crystal & symmetry & system & method & remark & ballistic conductance per width (Fermi level shifted by -0.2 eV) [G₀/nm] & ballistic conductance per width (Fermi level shifted by -0.1 eV) [G₀/nm] & ballistic conductance per width (Fermi level shifted by +0.1 eV) [G₀/nm] & ballistic conductance per width (Fermi level shifted by +0.2 eV) [G₀/nm] \\
\hline
cubic Al & Fm-3m, no. 225 & free-standing 0.92 nm thick (111) film, 4 ML, T = 300 K, I ∥ [10-1] & r2SCAN & not checked against measurements & 15.8 & 15.8 & 16.0 & 16.2 \\